Crystal, Symmetry, System, Method, Remark, Surface energy [J/m2], observed
WMoGe2Si2, C2/m, "(110) surface, 6.1 Å film", PET-OMat-S (machine-learned potential), -, 1.7, -
Cs4RbF5, C2/m, "(010) surface, 4.3 Å film", PBE, -, 0.2, -
YVSi₂, Pmc2₁, "(010) slab, 5.4 Å slab", SevenNet-l3i5 (machine-learned potential), -, 1.3, -
CuSn₄, Ccce, "(110) slab, 5.7 Å slab", PBE, -, 0.3, -
SnIn, C2/m, "(010) surface, 8.4 Å film", r²SCAN, -, 0.4, -
PdFe₃, Fm3̄m, "(110) slab, 8.3 Å slab", PBE, doubtful: it includes the strain energy of another functional's geometry, 2.0, -
Cd2ZnS2Se, I-4m2, "(100) surface, 6.1 Å film", rev-vdW-DF2, doubtful: it includes the strain energy of another functional's geometry, 0.5, -
LaTaO4, Cmc21, "(010) surface, 22.5 Å film", PBE, -, 0.7, -
hafnium diselenide, P2₁/c, "(001) slab, 13.2 Å slab", PBE, -, 0.5, -
MgFeF₄, Cmmm, "(100) slab, 13.4 Å slab", PET-OMat-S (machine-learned potential), -, 0.6, -
CuPt-ordered In₀.₅Ga₀.₅As, -, "(112̄0) slab, 8.3 Å slab", PBE, doubtful: it includes the strain energy of another functional's geometry, 0.5, -
β-silicon nitride, P6₃/m, "(0001) slab, 7.3 Å slab", PET-MAD-S 1.6 (machine-learned potential), -, 3.0, Si3N4 (phase not stated): mean surface energy = 1.8 J/m² (clean powder surface)
W3Mo, R-3m, "(0001) surface, 4.6 Å film", EAM (force field), -, 3.2, -
wurtzite aluminum nitride, P6₃mc, "(101̄0) slab, 8.1 Å slab", PBE, -, 2.1, -
Cr, Im-3m, "(111) surface, 4.9 Å film", PBEsol, -, 4.0, "Cr (Im-3m): mean surface energy = 2.3 J/m² (solid-vapor, at the melting point)"
lutetium nickel borocarbide, I4/mmm, "(100) slab, 3.4 Å slab", AM05, doubtful: it includes the strain energy of another functional's geometry, 2.6, -
ordered Ta₀.₅Nb₀.₅C, P6̄m2, "(112̄0) slab, 9.1 Å slab", SevenNet-0 (machine-learned potential), -, 2.3, -
B1 rubidium bromide, -, "(110) slab, 9.9 Å slab", r²SCAN, -, 0.2, -
LiFeN, P63mc, "(11-20) surface, 5.9 Å film", BLYP, doubtful: it includes the strain energy of another functional's geometry, 1.4, -
Co2AsSb, Cm, "(010) surface, 5.5 Å film", LDA, doubtful: it includes the strain energy of another functional's geometry, 1.7, -
magnesium metavanadate, C2/m, "(010) slab, 3.5 Å slab", BLYP, doubtful: it includes the strain energy of another functional's geometry, 0.3, -
Cu₂Ni₃Sn₂, C2/m, "(001) slab, 4.8 Å slab", PBE, -, 1.1, -
RuIrNiSi₆, Imm2, "(100) slab, 7.8 Å slab", MACE-MPA-0 (machine-learned potential), -, 1.3, -
Hf2TiC3, Immm, "(001) surface, 4.8 Å film", PBEsol, -, 3.9, -